Calculated properties

At the RPBE level, O migration by the vacancy mechanism in rock-salt TiN in Fm-3m (path: the lowest for long-range travel, on N's site, paired with a vacancy of N) (remark: a rival form or path lies close; not checked against measurements) shows a lowest principal value of the elastic dipole difference, saddle point minus orientation-averaged ground state (positive = expansive) of 5.6 eV, a second-largest eigenvalue of the migration dipole tensor P<sub>sad</sub> − ⟨P<sub>gs</sub>⟩, ground state averaged over its orientations, positive sign for dilation of 8.0 eV and a ΔP<sub>max</sub>, largest principal elastic dipole of the transition state after subtracting the orientation-averaged ground-state dipole (positive for dilatation of the crystal) of 18.0 eV.
At the HSE06 hybrid DFT level, beryllium diffusing interstitially in beta-gallium sesquioxide in No. 12 (path: the lowest for long-range travel along one line, charge +2) (remark: not checked against measurements) shows a lowest principal value of the elastic dipole difference, saddle point minus orientation-averaged ground state (positive = expansive) of -1.4 eV, a second-largest eigenvalue of the migration dipole tensor P<sub>sad</sub> − ⟨P<sub>gs</sub>⟩, ground state averaged over its orientations, positive sign for dilation of 1.7 eV and a ΔP<sub>max</sub>, largest principal elastic dipole of the transition state after subtracting the orientation-averaged ground-state dipole (positive for dilatation of the crystal) of 6.2 eV.
According to DFT (PBEsol), zinc diffusing interstitially in elemental silicon (path: the lowest for long-range travel, charge +2) (remark: the same calculation in r2SCAN missed its lab check) has a lowest principal value of the elastic dipole difference, saddle point minus orientation-averaged ground state (positive = expansive) of 0.9 eV, a second-largest eigenvalue of the migration dipole tensor P<sub>sad</sub> − ⟨P<sub>gs</sub>⟩, ground state averaged over its orientations, positive sign for dilation of 2.7 eV and a ΔP<sub>max</sub>, largest principal elastic dipole of the transition state after subtracting the orientation-averaged ground-state dipole (positive for dilatation of the crystal) of 2.7 eV.
At the HSE06 hybrid DFT level, gallium-vacancy-assisted migration of gallium-site germanium in gallium monoarsenide (path: the lowest for long-range travel, charge -2) (remark: the same calculation in r2SCAN missed its lab check) shows a lowest principal value of the elastic dipole difference, saddle point minus orientation-averaged ground state (positive = expansive) of -3.7 eV, a second-largest eigenvalue of the migration dipole tensor P<sub>sad</sub> − ⟨P<sub>gs</sub>⟩, ground state averaged over its orientations, positive sign for dilation of -1.1 eV and a ΔP<sub>max</sub>, largest principal elastic dipole of the transition state after subtracting the orientation-averaged ground-state dipole (positive for dilatation of the crystal) of 5.9 eV.
At the HSE06 hybrid DFT level, Mg migration by the interstitial mechanism in CuAu-I ordered InGaAs2 in P-4m2 (an ordered alloy, path: the lowest for long-range travel within one plane, charge +2) (remark: a rival form or path lies close; not checked against measurements) shows a lowest principal value of the elastic dipole difference, saddle point minus orientation-averaged ground state (positive = expansive) of -1.3 eV, a second-largest eigenvalue of the migration dipole tensor P<sub>sad</sub> − ⟨P<sub>gs</sub>⟩, ground state averaged over its orientations, positive sign for dilation of 2.0 eV and a ΔP<sub>max</sub>, largest principal elastic dipole of the transition state after subtracting the orientation-averaged ground-state dipole (positive for dilatation of the crystal) of 3.1 eV.
According to r2SCAN meta-GGA, Ta migration by the vacancy mechanism in rock-salt ZrN in Fm-3m (path: the lowest for long-range travel, on Zr's site, paired with a vacancy of Zr) (remark: a rival form or path lies close; not checked against measurements) has a lowest principal value of the elastic dipole difference, saddle point minus orientation-averaged ground state (positive = expansive) of 6.1 eV, a second-largest eigenvalue of the migration dipole tensor P<sub>sad</sub> − ⟨P<sub>gs</sub>⟩, ground state averaged over its orientations, positive sign for dilation of 10.6 eV and a ΔP<sub>max</sub>, largest principal elastic dipole of the transition state after subtracting the orientation-averaged ground-state dipole (positive for dilatation of the crystal) of 28.6 eV.
According to DFT (PBEsol), gold diffusing interstitially in baddeleyite-type hafnium(IV) oxide (path: the lowest for long-range travel, charge +3) (remark: a rival form or path lies close; not checked against measurements) has a lowest principal value of the elastic dipole difference, saddle point minus orientation-averaged ground state (positive = expansive) of -1.3 eV, a second-largest eigenvalue of the migration dipole tensor P<sub>sad</sub> − ⟨P<sub>gs</sub>⟩, ground state averaged over its orientations, positive sign for dilation of 11.9 eV and a ΔP<sub>max</sub>, largest principal elastic dipole of the transition state after subtracting the orientation-averaged ground-state dipole (positive for dilatation of the crystal) of 17.2 eV.
At the r2SCAN meta-GGA level, Au migration by the interstitial mechanism in wurtzite GaN in P63mc (path: the lowest for long-range travel within one plane, charge +1) (remark: not checked against measurements) shows a lowest principal value of the elastic dipole difference, saddle point minus orientation-averaged ground state (positive = expansive) of -8.0 eV, a second-largest eigenvalue of the migration dipole tensor P<sub>sad</sub> − ⟨P<sub>gs</sub>⟩, ground state averaged over its orientations, positive sign for dilation of -1.0 eV and a ΔP<sub>max</sub>, largest principal elastic dipole of the transition state after subtracting the orientation-averaged ground-state dipole (positive for dilatation of the crystal) of 13.6 eV.